{"compound": "Cr2O6U", "space_group": "P-31m, no. 162", "system": "temperature: 300, mass of: U, mass: 48.0", "method": "Boltzmann equation in the hybrid HSE06, with U's mass set to 48", "average phonon linewidth-to-frequency ratio at 300 K from the HSE06 Boltzmann transport equation with the mass of one element altered [%]": 0.60, "κ_C/(κ_P + κ_C) at T = 300 K (phonon BTE, HSE06, mass substitution on one element) [%]": 1.00, "relative contribution of four-phonon processes to the scattering of heat-carrying modes at 300 K, from the HSE06 Boltzmann transport equation with the atomic mass of one element modified [%]": 3.0, "Λ_50% of κ_L accumulation (300 K, BTE, HSE06, one element's mass changed) [nm]": 50.6}
{"compound": "CuGdO2", "space_group": "R-3m, no. 166", "system": "temperature: 300, mass of: Gd, mass: 56.0", "method": "Boltzmann equation in the hybrid HSE06, with Gd's mass set to 56", "average phonon linewidth-to-frequency ratio at 300 K from the HSE06 Boltzmann transport equation with the mass of one element altered [%]": 1.72, "κ_C/(κ_P + κ_C) at T = 300 K (phonon BTE, HSE06, mass substitution on one element) [%]": 0.66, "relative contribution of four-phonon processes to the scattering of heat-carrying modes at 300 K, from the HSE06 Boltzmann transport equation with the atomic mass of one element modified [%]": 9.2, "Λ_50% of κ_L accumulation (300 K, BTE, HSE06, one element's mass changed) [nm]": 115.0}
{"compound": "O4PtV", "space_group": "I4_1md, no. 109", "system": "temperature: 300, mass of: Pt, mass: 51.0", "method": "Boltzmann equation in the hybrid HSE06, with Pt's mass set to 51", "average phonon linewidth-to-frequency ratio at 300 K from the HSE06 Boltzmann transport equation with the mass of one element altered [%]": 1.29, "κ_C/(κ_P + κ_C) at T = 300 K (phonon BTE, HSE06, mass substitution on one element) [%]": 2.82, "relative contribution of four-phonon processes to the scattering of heat-carrying modes at 300 K, from the HSE06 Boltzmann transport equation with the atomic mass of one element modified [%]": 6.2, "Λ_50% of κ_L accumulation (300 K, BTE, HSE06, one element's mass changed) [nm]": 75.9}
{"compound": "IrMnO4", "space_group": "I4_1md, no. 109", "system": "temperature: 300, mass of: Ir, mass: 55.0", "method": "Boltzmann equation in the hybrid HSE06, with Ir's mass set to 55", "average phonon linewidth-to-frequency ratio at 300 K from the HSE06 Boltzmann transport equation with the mass of one element altered [%]": 0.48, "κ_C/(κ_P + κ_C) at T = 300 K (phonon BTE, HSE06, mass substitution on one element) [%]": 0.88, "relative contribution of four-phonon processes to the scattering of heat-carrying modes at 300 K, from the HSE06 Boltzmann transport equation with the atomic mass of one element modified [%]": 2.0, "Λ_50% of κ_L accumulation (300 K, BTE, HSE06, one element's mass changed) [nm]": 125.0}
{"compound": "BaO6Ta4", "space_group": "P4/mmm, no. 123", "system": "temperature: 300, mass of: O, mass: 32.0", "method": "Boltzmann equation in the hybrid HSE06, with O's mass set to 32", "average phonon linewidth-to-frequency ratio at 300 K from the HSE06 Boltzmann transport equation with the mass of one element altered [%]": 0.71, "κ_C/(κ_P + κ_C) at T = 300 K (phonon BTE, HSE06, mass substitution on one element) [%]": 1.70, "relative contribution of four-phonon processes to the scattering of heat-carrying modes at 300 K, from the HSE06 Boltzmann transport equation with the atomic mass of one element modified [%]": 6.7, "Λ_50% of κ_L accumulation (300 K, BTE, HSE06, one element's mass changed) [nm]": 25.8}
{"compound": "Ca2Ga2H2O8Si", "space_group": "I-42m, no. 121", "system": "temperature: 300, mass of: H, mass: 4.0", "method": "Boltzmann equation in the hybrid HSE06, with H's mass set to 4", "average phonon linewidth-to-frequency ratio at 300 K from the HSE06 Boltzmann transport equation with the mass of one element altered [%]": 42.59}
{"compound": "CaCu3O12Sn4", "space_group": "Im-3, no. 204", "system": "temperature: 300, mass of: Ca, mass: 10.0", "method": "Boltzmann equation in the hybrid HSE06, with Ca's mass set to 10", "average phonon linewidth-to-frequency ratio at 300 K from the HSE06 Boltzmann transport equation with the mass of one element altered [%]": 2.41, "κ_C/(κ_P + κ_C) at T = 300 K (phonon BTE, HSE06, mass substitution on one element) [%]": 11.16, "relative contribution of four-phonon processes to the scattering of heat-carrying modes at 300 K, from the HSE06 Boltzmann transport equation with the atomic mass of one element modified [%]": 12.1, "Λ_50% of κ_L accumulation (300 K, BTE, HSE06, one element's mass changed) [nm]": 29.4}
{"compound": "CuCrTe2", "space_group": "R3m", "system": "temperature: 300, mass of: Te, mass: 79.0", "method": "Boltzmann equation in the hybrid HSE06, with Te's mass set to 79", "average phonon linewidth-to-frequency ratio at 300 K from the HSE06 Boltzmann transport equation with the mass of one element altered [%]": 3.44, "κ_C/(κ_P + κ_C) at T = 300 K (phonon BTE, HSE06, mass substitution on one element) [%]": 2.40, "relative contribution of four-phonon processes to the scattering of heat-carrying modes at 300 K, from the HSE06 Boltzmann transport equation with the atomic mass of one element modified [%]": 9.1, "Λ_50% of κ_L accumulation (300 K, BTE, HSE06, one element's mass changed) [nm]": 63.5}
{"compound": "orthorhombic CrO4V", "system": "temperature: 300, grain: 50, mass of: O, mass: 78.0", "method": "Boltzmann equation in the hybrid HSE06, with O's mass set to 78", "average phonon linewidth-to-frequency ratio at 300 K from the HSE06 Boltzmann transport equation with the mass of one element altered [%]": 0.72, "κ_C/(κ_P + κ_C) at T = 300 K (phonon BTE, HSE06, mass substitution on one element) [%]": 1.04, "relative contribution of four-phonon processes to the scattering of heat-carrying modes at 300 K, from the HSE06 Boltzmann transport equation with the atomic mass of one element modified [%]": 4.7, "Λ_50% of κ_L accumulation (300 K, BTE, HSE06, one element's mass changed) [nm]": 69.9}
{"compound": "NiO4Te", "space_group": "P2_1/c, no. 14", "system": "temperature: 300, grain: 20, mass of: Te, mass: 72.6", "method": "Boltzmann equation in the hybrid HSE06, with Te's mass set to 72.6", "average phonon linewidth-to-frequency ratio at 300 K from the HSE06 Boltzmann transport equation with the mass of one element altered [%]": 0.95, "κ_C/(κ_P + κ_C) at T = 300 K (phonon BTE, HSE06, mass substitution on one element) [%]": 1.52, "relative contribution of four-phonon processes to the scattering of heat-carrying modes at 300 K, from the HSE06 Boltzmann transport equation with the atomic mass of one element modified [%]": 5.2, "Λ_50% of κ_L accumulation (300 K, BTE, HSE06, one element's mass changed) [nm]": 48.1}
{"compound": "Ba3O12Ta4", "space_group": "Im-3m, no. 229", "system": "temperature: 300, mass of: Ta, mass: 92.9", "method": "Boltzmann equation in the hybrid HSE06, with Ta's mass set to 92.9", "average phonon linewidth-to-frequency ratio at 300 K from the HSE06 Boltzmann transport equation with the mass of one element altered [%]": 1.39, "κ_C/(κ_P + κ_C) at T = 300 K (phonon BTE, HSE06, mass substitution on one element) [%]": 5.39, "relative contribution of four-phonon processes to the scattering of heat-carrying modes at 300 K, from the HSE06 Boltzmann transport equation with the atomic mass of one element modified [%]": 3.1, "Λ_50% of κ_L accumulation (300 K, BTE, HSE06, one element's mass changed) [nm]": 59.1}
{"compound": "Nd2Hf2O7", "space_group": "Fd-3m", "system": "temperature: 300, mass of: Nd, mass: 40.0", "method": "Boltzmann equation in the hybrid HSE06, with Nd's mass set to 40", "average phonon linewidth-to-frequency ratio at 300 K from the HSE06 Boltzmann transport equation with the mass of one element altered [%]": 11.64}
{"compound": "SrCuF4", "space_group": "I4/mcm", "system": "temperature: 300, mass of: Cu, mass: 16.0", "method": "Boltzmann equation in the hybrid HSE06, with Cu's mass set to 16", "average phonon linewidth-to-frequency ratio at 300 K from the HSE06 Boltzmann transport equation with the mass of one element altered [%]": 3.09, "κ_C/(κ_P + κ_C) at T = 300 K (phonon BTE, HSE06, mass substitution on one element) [%]": 8.25, "relative contribution of four-phonon processes to the scattering of heat-carrying modes at 300 K, from the HSE06 Boltzmann transport equation with the atomic mass of one element modified [%]": 14.4, "Λ_50% of κ_L accumulation (300 K, BTE, HSE06, one element's mass changed) [nm]": 17.3}